First-principles data

crystal	symmetry	case	method	remark	result
a single O adatom on Pd(100)	-	-	transition-state theory on r²SCAN+rVV10 with PBEsol's prefactor	this method missed its lab check on barriers; the slab's magnetism may be an artefact	rate per path of hopping in the easiest direction (25 °C) 1.4e+07 s⁻¹; rate per path of hopping in the easiest direction (100 °C) 1.6e+08 s⁻¹; rate per path of hopping in the easiest direction (250 °C) 2.5e+09 s⁻¹; rate per path of hopping in the easiest direction (400 °C) 1.1e+10 s⁻¹
C on Si's site near the interface of Al2O3 on 4H-SiC(0001)	-	1.0 Å into the 4H-SiC from interface 1, the Si face, (0001), of 4H-SiC against Al2O3, at a site bonded to 3 C + 1 O	HSE	one site in one model; one charge is only metastable; includes a wider rearrangement of the stack; this method missed its lab check; includes rebonding	vertical level above valence band of 4H-SiC (charge +1 to 0) 1.61 eV; relaxation energy after the vertical transition (charge +1 to 0) 1.90 eV; mass-weighted displacement ΔQ between the charge states (+1/0) 11.5 amu^½ Å
bulk Ga2O3 crystal	C2/m	etch reaction 1/2 Ga2O3(s) + 3 iPrOH(g) → Ga(OiPr)3(g) + 1.5 H2O(g)	r²SCAN+rVV10	-	overall reaction energy per atom removed 1.88 eV
Si-Si bond cleavage in Si(SiH3)(OH)2-SiH3 (a cluster model of silicon) by F⁻ in aqueous solution	-	4 further explicit waters, etchant at 1 mol/L, associative path	ωB97M-V/SMD//B3LYP-D4	this method missed its lab check	electronic energy of the reactant complex relative to the separated reactants -53.8 kJ/mol; electronic energy of the first transition state relative to the separated reactants (Si-F forms) -30.8 kJ/mol; electronic energy of the first intermediate relative to the separated reactants (adduct) -48.7 kJ/mol; electronic energy of the second transition state relative to the separated reactants (Si-Si breaks) -33.9 kJ/mol; electronic energy of the second intermediate relative to the separated reactants (with the bond broken and a new group on the center) -43.7 kJ/mol; electronic energy of the third transition state relative to the separated reactants (H transfer) -34.2 kJ/mol
amorphous InGaZnO4 with 6.9 OH per nm²	-	band of the Si-H stretch of SiH2 bonded to N and O (the higher in wavenumber of 2 such; one mode per cell) at the reacting site before the step O-H* + O-SiH2(NHtBu)* → (O)2SiH2* + tBuNH2 (earlier: SiH2(NHtBu)2 binds at O-H and loses NHtBu as tBuNH2), 1.2 nm² cell	GGA-PBEsol	not checked against measurements; one small patch, and a learned potential made the glass	infrared intensity (per cell, field normal to the surface) 24 km/mol
pristine tungsten (110) substrate	-	Cl atom (in ClTi; bonded to Ti, and to W of the surface) of the adsorbed product of the step TiCl2* → TiCl* + Cl* (earlier: TiCl4 dissociates at its bond to Cl, then the fragment gives Cl to the face), coverage 0.88 per nm²	r²SCAN+rVV10	the product may have lower forms	bond length Cl-Ti 2.32 Å; bond length Cl-W (to the surface) 2.59 Å; height above the adsorbate-free surface's top heavy atom 2.7 Å
diffusion of the pair of substitutional Ti and a vacancy on Ni sites along the Σ7 (321)[-111] symmetric tilt grain boundary in CsCl-type NiAl	-	-	GGA-PBEsol	not checked against measurements	migration barrier (along [-111]) 2.57 eV; migration barrier (along [1-45]) 2.93 eV; migration barrier in the easiest direction minus the bulk's -0.17 eV; migration barrier in the easiest direction minus the bulk's, plus the segregation energy -1.28 eV
otherwise uncovered (10-10) surface of InN	-	reaction C2H5* + H* → C2H6(g) (recombinative desorption) at two bonded surface atoms (In-C2H5 and N-H), 1.61 nm² cell	r²SCAN+rVV10	-	zero-point correction to the activation barrier -0.15 eV; zero-point correction to the reaction energy (to the separated products) -0.03 eV